DFT-r2SCAN run on nickel platinum silicide Ni₂PtSi [I4/mcm] finished: interband ε2 (3 eV) = 13, interband ε2 (5 eV) = 8.5